- AgZn5 (F-43m): PBEsol+D3(BJ) (remark: doubtful: it includes the strain energy of another functional's geometry) total energy with respect to the P-62m structure 83.82 meV atom⁻¹
- hexagonal KS (P6_3/mmc), wurtzite-type initial configuration: DFT (LDA) (remark: doubtful: it includes the strain energy of another functional's geometry) total energy with respect to the P-62m structure 797.2 meV atom⁻¹
- rhombohedral LiNi5 (R32): LAK (remark: doubtful: it includes the strain energy of another functional's geometry) total energy with respect to the P-62m structure -12.45 meV atom⁻¹
- hexagonal YNiIn (P6_3/mmc): DFT (LDA) (remark: doubtful: it includes the strain energy of another functional's geometry) total energy with respect to the P-62m structure 114.6 meV atom⁻¹